DFT results

Zr12AlSi5C6 (P-62m), in the Nb12AlSi5C6 lattice
functional: r2SCAN
average nearest-neighbour interatomic distance: 2.327 Å
average Zr-site bond length (3 nearest neighbors): 2.227 Å

Cd3PbSeTe3 (P3m1), in the Cd3HgSeTe3 lattice
functional: PBEsol
average nearest-neighbour interatomic distance: 2.733 Å
average Pb-site bond length (4 nearest neighbors): 3.028 Å

Pt-Sn compound Pt8Sn (I4/mmm), (110) biaxial strain, ε∥ = +1.6%, ε⊥ = 0
functional: r2SCAN
average nearest-neighbour interatomic distance: 2.828 Å
smallest first-neighbour distance of tin: 2.831 Å
largest Sn–ligand distance in the first coordination shell: 2.862 Å

Nb-Au-Cd compound Nb2Au4Cd3 (P-3m1), in the Zr2Au4Cd3 lattice
functional: r2SCAN
average nearest-neighbour interatomic distance: 2.869 Å
average Nb-site bond length (14 nearest neighbors): 3.116 Å

Nb3Zr2W3 (Immm), +3.6% shear strain between [100] and [001]
functional: r2SCAN
average nearest-neighbour interatomic distance: 2.711 Å
smallest first-neighbour distance of tungsten: 2.686 Å
largest W–ligand distance in the first coordination shell: 3.532 Å

Sr-Pt-Au-Ga compound Sr2PtAuGa12 (I4/mmm), in the Sr2PtAuAl12 lattice
functional: r2SCAN
average nearest-neighbour interatomic distance: 2.685 Å
average distance from the Ga site to its first coordination shell: 2.814 Å

Co-Pt-Ni compound CoPt2Ni8 (C2/m), (010) biaxial strain, ε∥ = +1%, ε⊥ = 0
functional: PBEsol
average nearest-neighbour interatomic distance: 2.460 Å
smallest first-neighbour distance of cobalt: 2.462 Å
largest Co–ligand distance in the first coordination shell: 2.515 Å

ε-Cu3Sn (Pmmn), [010]–[100] shear strain: +4.5%
functional: r2SCAN
average nearest-neighbour interatomic distance: 2.595 Å
smallest first-neighbour distance of copper: 2.573 Å
largest Cu–ligand distance in the first coordination shell: 2.964 Å

Ti4AuAsC2 (P-6m2), on the lattice of Ti4AuAsN2
functional: r2SCAN
average nearest-neighbour interatomic distance: 2.266 Å
average C-site bond length (6 nearest neighbors): 2.128 Å

Ru5Al2In (Cmmm), on the lattice of Ni5Al2In
functional: r2SCAN
average nearest-neighbour interatomic distance: 2.522 Å
average Ru-site bond length (12 nearest neighbors): 2.588 Å

cesium rhodium fluoride (Cs3RhF6) (C2/m), +2% strain along the [010] axis, no transverse cell relaxation
functional: r2SCAN
average nearest-neighbour interatomic distance: 2.294 Å
smallest first-neighbour distance of rhodium: 1.997 Å
largest Rh–ligand distance in the first coordination shell: 1.999 Å

titanium telluride (Ti3Te4) (R-3), (0001) biaxial strain, ε∥ = +2%, ε⊥ = 0
functional: r2SCAN
average nearest-neighbour interatomic distance: 2.721 Å
smallest first-neighbour distance of tellurium: 2.716 Å
largest Te–ligand distance in the first coordination shell: 2.896 Å

ZrSeS (P-4m2), on the lattice of TiSeS
functional: r2SCAN
average nearest-neighbour interatomic distance: 2.541 Å
average Zr-site bond length (6 nearest neighbors): 2.574 Å

HgZnSSe (R3m), +3% biaxial strain in the (0001) plane, other dimensions held
functional: PBEsol
average nearest-neighbour interatomic distance: 2.488 Å
smallest first-neighbour distance of mercury: 2.549 Å
largest Hg–ligand distance in the first coordination shell: 2.645 Å

W-Mn compound W4Mn3 (R-3m), in the W4Mo3 lattice
functional: r2SCAN
average nearest-neighbour interatomic distance: 2.695 Å
average Mn-site bond length (8 nearest neighbors): 2.744 Å

Cd3Zn4S5Se2 (R3m), in the Mg3Zn4S5Se2 lattice
functional: r2SCAN
average nearest-neighbour interatomic distance: 2.373 Å
average Cd-site bond length (4 nearest neighbors): 2.521 Å